Calculated properties

| crystal | case | functional | remark | result |
|---|---|---|---|---|
| indium zinc oxide (amorphous, 1 In per 3 Zn) | Zn atom (bonded to 4 O at 1.89 to 2.07 Å), pristine, quenched model 5 | LAK on r2SCAN geometries | such values missed their lab check; a learned potential made the glass; the sign means little, as η is near 1 | C_Q(⁶⁷Zn) 19.7 MHz |
| aqueous-phase scission of the titanium–oxygen bond in Ti(OH)3-OTi(OH)3 (a molecular model for TiO2) by the OH⁻ ion | 1 explicit waters beyond the reactants, c(etchant) = 1 mol/L, hydrolysis | LC-ωPBE-D3(BJ)/SMD//B3LYP-D4 | this method missed its lab check; the metal has fewer neighbors than in many solids, so may react far more easily than its film; the metal may hold too few waters; with so few waters the barrier may be far off; ωB97M-V's barriers on metals are below measured ones; forms with a further bridge, which can be much lower, were left out | Gibbs energy of activation at 25 °C taken as the largest increase from the reactants or any preceding minimum 30.1 kJ mol⁻¹; log10 of the Eyring rate constant per bond (s⁻¹) at 25 °C and 1 M etchant 7.5 |
| Al_W-V_Se defect pair in a free-standing 2H-WSe2 monolayer | - | r2SCAN+rVV10 | not checked against measurements | binding energy of the complex (> 0 is attractive) for neutral defects 1.11 eV |
| F-terminated Si(100)-(2×1) (one F per dimer atom) | surface Si atom (bonded to F and 2 Si, and to F of the adsorbate; 1.5 Å below the adsorbate-free surface's top heavy atom; one of 2 alike) beside reacted SF6 (split into F4S (with no bond to the surface) and 2 × F (on Si)), areal coverage of 0.85 per square nanometer | r2SCAN on r2SCAN+rVV10 geometries | other products may be lower | ground-state q_Bader(Si) 1.53 e; final-state partial charge on Si from Bader analysis, including the charge of the core hole 0.91 e; spread of the Si 2p3/2 initial-state shifts across like atoms (highest minus lowest) 0.05 eV |
| monoclinic gallium(III) oxide | Ca replacing Ga neighboring Si replacing Ga, charge +1, spin 1/2, on the Ga site with 4 O at a mean 1.84 Å and the Ga site with 6 O at a mean 2.00 Å, about C1 symmetry, nucleus: O with 3 Ga at 1.84 to 1.96 Å, 2.84 Å from the atom with the most spin | PBEsol on HSE06 geometries | - | isotropic part of the ¹⁷O hyperfine tensor -8.40 MHz; anisotropic ¹⁷O hyperfine coupling constant b (A∥ = a + 2b) -14.5 MHz; quadrupolar coupling constant χ of oxygen-17 3.56 MHz; spin density integrated over the atom's Voronoi cell 0.092 electrons |
| gallium zinc oxide (amorphous, 1 Ga per 5 Zn) | Zn atom (bonded to 4 O; 3.75 Å from the defect) at interstitial H (charge +1; as a hydroxyl; nearest metals Zn at 2.3 Å, Zn at 2.3 Å, Zn at 2.4 Å, Zn at 2.6 Å and Zn at 2.9 Å) | HSE06 on r2SCAN geometries | such values missed their lab check; a learned potential made the glass | C_Q(⁶⁷Zn) -27.0 MHz |
| Al vacancy near the heterointerface of Al0.5Ga0.5N grown pseudomorphically on GaN(0001) | 1.6 Å into the Al0.5Ga0.5N from interface 1, the Ga face, (0001), of GaN against Al0.5Ga0.5N, at a site bonded to 4 N, Fermi level at the VBM of GaN, against fcc Al | HISS | one site in one model; the defect moves or rebonds away from this site; includes a wider rearrangement of the stack; a hybrid's energy for a metal is a doubtful reference; not checked against measurements | E^f (q = +2) 7.95 eV |
| clean As-terminated Si(001)-(2×1) | reaction Ga (adatom) + As (top layer) → Ga (top layer) + As (adatom) (an adatom's exchange into the top layer), slab model with a 2.36 nm² lateral cell | rev-vdW-DF2//r2SCAN+rVV10 | not checked against measurements | activation energy barrier (Ea) 1.49 eV; ΔE‡_rev 1.03 eV |